| compound | symmetry | case | theory | volume per atom [A^3/atom] |
|---|---|---|---|---|
| Zr2NbMoS8 | Imm2 | - | rVV10 | 21.1 |
| Fe2Pd2Ni5 | C2/m | -1.5% biaxial strain in the (010) plane | EAM (force field) | 12.0 |
| BaScSiF | P4/nmm | - | LDA | 23.4 |
| C4H12Br4FeP | F-43m | ε_biax = +2% in the (001) plane | rVV10 | 15.2 |